## NbOI2-type NbOF2 monolayer, uniform ferroelectric switching at fixed lattice constants, s = path length over every atom
r2SCAN+rVV10 results
remark: not checked against measurements
energy relative to the start at s = 0.77 Å: 0.1 meV per 8-atom cell
energy relative to the start at s = 0.86 Å: 0.1 meV per 8-atom cell
energy relative to the start at s = 0.94 Å: 0.0 meV per 8-atom cell

## ZrO2:(Y,Cl) in the polar Pca2₁ phase, 6.25% cation-site Y and 3.12% anion-site Cl, mechanically free, single Zr30Y2O62Cl2 SQS, monodomain, long axis as 1, polarization as 3, sign of P taken from the fluorite reference
r²SCAN results
remark: not checked against measurements
C11: 325 GPa
C22: 347 GPa
C33: 339 GPa
C23: 110 GPa
C13: 88 GPa
C12: 123 GPa

## amorphous indium gallium zinc oxide with an atomic ratio of In:Ga:Zn = 5:1:3, Zn atom (bonded to 4 O; 2.81 Å from the defect) at an O vacancy (charge +2; the missing O was bonded to 2 In and 2 Zn; nearest metals In at 2.1 Å, Zn at 2.4 Å, In at 2.6 Å, Zn at 2.8 Å and Zn at 2.8 Å)
HSE06 on r2SCAN geometries results
remark: such values missed their lab check; a learned potential made the glass; includes a lasting rearrangement of the glass
nuclear quadrupole coupling constant C_Q of ⁶⁷Zn: 15.9 MHz

## bare anatase TiO2(101), Cl atom (bonded to Hf, and to Ti of the surface; one of 3 alike) of intact adsorbed HfCl4, coverage 0.86 per nm²
r2SCAN ΔSCF on r2SCAN+rVV10 geometries results
remark: its lab check passed, but had no case like this
Cl 2p3/2 BE (vs. E_vac of the adsorbate-free surface, one-point calibration to experiment): 203.83 eV

## TaB2 (P6/mmm), beryllium interstitial
RPBE on r2SCAN geometries results
remark: not checked against measurements; it pushes an atom of B off its site
Be defect formation energy (reference: elemental bulk Be): 4.53 eV

## oxygen vacancy with 2 neighboring O replaced by 2 N near the interface between amorphous SiO2 and amorphous InGaZnO4 (model 2), 0.5 Å into the a-InGaZnO4 from interface 2
HSE06 results
remark: one site in one model; shallow levels aren't counted; involves a charge at which two N have bonded as N2 or its anion; the defect moves or rebonds away from this site; a nearby site is lower; a lower state of another sort isn't counted; includes a wider rearrangement of the stack
stable defect charge at EF − EV = 0, with EV that of a-InGaZnO4: 6 e

## sapphire (Al2O3), complex of substitutional lanthanum on the aluminum site and substitutional magnesium on the aluminum site, charge 0, spin 1/2, about C1 symmetry, nucleus: O with 2 Al at 1.87 to 1.92 Å, 1 Mg at 2.00 Å, 1 O at 2.12 Å and 1 La at 2.18 Å, 2.12 Å from the atom with the most spin
HSE06 results
isotropic part of the ¹⁷O hyperfine tensor: -76.4 MHz
¹⁷O anisotropic HFCC A_aniso (A∥ = A_iso + 2A_aniso): -69.3 MHz
eQV_zz/h at the ¹⁷O nucleus: -6.69 MHz
electric field gradient asymmetry parameter: 0.68
atomic spin population (Voronoi partitioning): 0.407 electrons
s-projected spin magnetization within the atom's PAW sphere: 0.012 electrons

## V2N (P-31m), carbon interstitial, another low-energy site, C takes the site of one N and kicks it out, C with 6 V neighbors and 0.02 Å from the nearest ideal N site, host N off-lattice
PBEsol on rescaled r2SCAN geometries results
remark: not checked against measurements; the lowest interstitial has a host atom off its site, which may take a high barrier to reach
energy above the r2SCAN ground-state configuration (C coordinated by 6 V and 1 N, host N displaced from its lattice position, ZPE not included): 0.20 eV